Calculated properties

Calculations on Ba2PbMoO6 (space group I4/m) with optB88-vdW yield a harmonic mean of the directional hole effective masses of 0.386 m0.
With PET-OMat-S (machine-learned potential), we obtain for Mg₃InHf₄Co₆ (space group Pm, No. 6) (remark: without LO-TO splitting) a maximum zone-center phonon frequency (no LO-TO splitting) of 315 cm^-1.
With r2SCAN, we obtain for AlGaO3 (space group C2/c) (+0.8% biaxial strain in the (001) plane) a harmonic mean of the directional hole effective masses of 2.040 m0, a strain energy of 1.198 meV per atom and a mean in-plane stress σ_∥ (positive = tensile) of 2.718 GPa.
With PBEsol, we obtain for Ta₂Nb₂CN₃ (space group Cm, No. 8) (-3% axial strain in the [100] direction) an average volume per atom of 10.4 Å³ per atom.
Calculations on W₂Sn₂S₅Se₃ (space group P3m1, No. 156) with r2SCAN+rVV10 yield a formation energy of -0.43 eV/atom.
Calculations on Ca2HgO3 (space group P-3m1) with mBEEF yield an average volume per atom of 14.4 Å³ per atom.
Calculations on ScAuAl (space group P-62c, No. 190) (+1.6% biaxial strain in (10-10), no Poisson relaxation) with PBEsol yield a calculated electronic band gap of 0.00 eV.
Calculations on Ca6SnSiO2 (space group P4/mmm) with r2SCAN yield an elastic stiffness c33 of 130.9 GPa, an elastic stiffness c44 of 54.22 GPa, a Voigt-Reuss-Hill Poisson ratio ν_VRH of 0.173, a longitudinal sound velocity v_l (polycrystalline) of 6.440 km/s, a polycrystalline transverse sound velocity of 4.050 km/s and a Θ_D (elastic) of 476.1 K.
With SevenNet-l3i5 (machine-learned potential), we obtain for LaIrInGa₄ (space group P4/mmm, No. 123) (remark: without LO-TO splitting) a maximum zone-center phonon frequency (no LO-TO splitting) of 201 cm^-1.
With PBEsol, we obtain for L12 YTl₃ a mean Fermi speed of 7.340 10⁵ m/s.
With BEEF-vdW, we obtain for Pt3HgIn2 (space group P4/mmm) (+3% biaxial strain in the (001) plane) (remark: doubtful: it relaxed to a cell whose proportions differ from the given one's by over 8%) a calculated electronic band gap of 0.00 eV.
Calculations on HgZn2Cd2STe4 (space group P1) with r2SCAN yield a unit cell dimension a of 7.621 angstrom, a b-axis lattice constant of 7.663 angstrom, a c-axis lattice parameter of 11.65 angstrom, a density ρ of 6.014 g/cc and an average distance from each atom to its closest neighbor of 2.584 angstrom.
Calculations on InB₃NP₃ (space group Pm, No. 6) (under 9 GPa) with r2SCAN yield a R(589 nm) of 35.11 %, an optical constant n at 193 nm of 1.663 and an optical extinction coefficient at a wavelength of 193 nm of 2.160.
Calculations on MgZrPd₂ (space group Cmmm, No. 65) (ε_biax = +4.5% in the (100) plane) with PET-OMAD-S (machine-learned potential) (remark: doubtful: it relaxed to a cell whose proportions differ from the given one's by over 8%) yield an average volume per atom of 17.6 Å³ per atom.
With PBEsol, we obtain for Cu₄Sb₆N₁₂O (space group I-43m, No. 217) a density of electronic states g(E) within roughly 0.4 eV on either side of the Fermi level of 0.676 states/eV per atom.
With HSE06+D3(BJ), we obtain for C₃H₃N₇S₃ (space group P-1, No. 2) (remark: doubtful) a harmonic mean of the directional hole effective masses of 5.632 m0.
Calculations on ZrCo6Si6 (space group P6/mmm) with PBEsol yield a calculated electronic band gap of 0.00 eV.
Calculations on Sr2As2O2S3 (space group C2/m) with LDA (remark: doubtful: it includes the strain energy of another functional's geometry) yield a formation energy of -1.72 eV/atom.
With HSE06+D3(BJ), we obtain for SbS₂ (space group Pa-3, No. 205) a calculated electronic band gap of 0.00 eV.
Calculations on InAlB₂N₄ (space group I-42m, No. 121) with PBEsol (remark: doubtful) yield a harmonic mean of the directional hole effective masses of 0.604 m0.
With r2SCAN-L, we obtain for WSi (space group P4/nmm) a density of electronic states g(E) within roughly 0.2 eV on either side of the Fermi level of 0.252 states/eV per atom and a mean Fermi speed of 4.684 10⁵ m/s.
With r2SCAN, we obtain for MgRhCo₂C (space group P4/mmm, No. 123) (remark: doubtful) an average volume per atom of 11.6 Å³ per atom.
With r2SCAN, we obtain for Sn₄SSe₂Te (space group P4/mmm, No. 123) an average volume per atom of 28.0 Å³ per atom.
With SevenNet-0 (machine-learned potential), we obtain for Ti₄Ru₂Fe₄Ir₂Zn₃Ga (space group Fmm2, No. 42) an average volume per atom of 13.6 Å³ per atom.